formula	symmetry	theory	result
ZnScO2	R-3m	r2SCAN	magnetic moment 0.00 Bohr magnetons per atom
LiMn2F9	P321	r2SCAN	ΔE for F2 release 3.22 eV per molecule; mass loss as F2 in the first decomposition step 9.9 %
CsCN	R3m	diffusion Monte Carlo on cohesion (with LDA's fixed nodes)	atomisation energy per atom calculated with diffusion QMC 4.82 eV/atom
Li2FeF4	P4/mmm	r2SCANh	ΔHf -2.77 eV/atom